With ωB97M-V//ωB97X-D3(BJ), we obtain for dissociative electron attachment to gas-phase TeO(OH) yielding O⁻ and Te(OH) (remark: not checked against measurements) a thermochemical threshold energy at 0 K of 2.22 eV.
Calculations on the gas-phase dissociative ionization e⁻ + AlMe(NHMe) → AlMe + NHMe⁺ (rearranged) + 2 e⁻ with ωB97M-V//ωB97X-D3(BJ) (remark: not checked against measurements) yield a thermochemical threshold energy at 0 K of 8.45 eV.
With B2GP-PLYP-D3(BJ)//ωB97X-D3(BJ), we obtain for the gas-phase ion-pair formation e⁻ + SbCl2I → SbClI⁺ + Cl⁻ + e⁻ (remark: not checked against measurements) a thermochemical threshold energy at 0 K of 7.71 eV.
With CCSD(T)//ωB97X-D3(BJ), we obtain for the AlH₂⁺ + NH₃ + 2e⁻ channel in electron ionization of gas-phase AlH₂(NH₃) (remark: not checked against measurements) a thermochemical threshold energy at 0 K of 8.08 eV.
Calculations on the gas-phase dissociative ionization e⁻ + AuO → Au⁺ + O + 2 e⁻ with B2GP-PLYP-D3(BJ)//ωB97X-D3(BJ) (remark: not checked against measurements; includes a large, rough spin-orbit shift) yield a thermochemical threshold energy at 0 K of 11.28 eV.
Calculations on the gas-phase dissociative ionization e⁻ + PtBr(CO)2 → PtBr(CO) + CO⁺ + 2 e⁻ with B2GP-PLYP-D3(BJ)//ωB97X-D3(BJ) (remark: not checked against measurements) yield a thermochemical threshold energy at 0 K of 15.17 eV.
Calculations on the gas-phase dissociative electron attachment e⁻ + AlMe2(OEt) → AlMe(OEt)⁻ + CH3 with CCSD(T)//ωB97X-D3(BJ) (remark: not checked against measurements) yield a thermochemical threshold energy at 0 K of 2.34 eV.
With CCSD(T)//ωB97X-D3(BJ), we obtain for F⁺ fragment ion production via e⁻ + CuF₂ → CuF + F⁺ + 2e⁻ in the gas phase (remark: not checked against measurements) a thermochemical threshold energy at 0 K of 21.11 eV.
With r2SCAN-D4//ωB97X-D3(BJ), we obtain for the gas-phase dissociative ionization e⁻ + Ta(NtBu)Br → Ta(NtBu)⁺ + Br + 2 e⁻ (remark: not checked against measurements; a ground state's spin is unsure) a thermochemical threshold energy at 0 K of 10.83 eV.
With B2GP-PLYP-D3(BJ)//ωB97X-D3(BJ), we obtain for the gas-phase dissociative electron attachment e⁻ + 1,3-C4F6 → CF2CFCFCF + F⁻ (parent molecule: hexafluoro-1,3-butadiene) (remark: not checked against measurements) a thermochemical threshold energy at 0 K of 2.08 eV.
Calculations on the gas-phase ion-pair formation e⁻ + c-C4F6 → C4F5⁺ (SMILES F[C]1C(F)=C(F)C1(F)F) + F⁻ + e⁻ (parent molecule: hexafluorocyclobutene) with r2SCAN-D4//ωB97X-D3(BJ) (remark: not checked against measurements) yield a thermochemical threshold energy at 0 K of 9.60 eV.
With B2GP-PLYP-D3(BJ)//ωB97X-D3(BJ), we obtain for the gas-phase dissociative ionization e⁻ + SnCl2(py) → SnCl2 + pyridine⁺ + 2 e⁻ (py: pyridine) (remark: not checked against measurements) a thermochemical threshold energy at 0 K of 10.20 eV.
With ωB97M-V//ωB97X-D3(BJ), we obtain for F⁺ fragment ion production via e⁻ + YOF → YO + F⁺ + 2e⁻ in the gas phase (remark: not checked against measurements) a thermochemical threshold energy at 0 K of 23.43 eV.
Calculations on dissociative ionization of gas-phase Si₂Cl₆ by electron impact to give Si(SiCl₃)Cl₂⁺ + Cl + 2e⁻ with B2GP-PLYP-D3(BJ)//ωB97X-D3(BJ) (remark: not checked against measurements) yield a thermochemical threshold energy at 0 K of 12.05 eV.
With B2GP-PLYP-D3(BJ)//ωB97X-D3(BJ), we obtain for the gas-phase dissociative ionization e⁻ + AlMe2(NH3) → AlMe2 + NH3⁺ + 2 e⁻ (remark: not checked against measurements) a thermochemical threshold energy at 0 K of 10.87 eV.
Calculations on the gas-phase dissociative electron attachment e⁻ + Y(SH) → Y + SH⁻ with PBE0-D3(BJ)//ωB97X-D3(BJ) (remark: not checked against measurements; an atom's spin-orbit lowering may be too small) yield a thermochemical threshold energy at 0 K of 1.61 eV.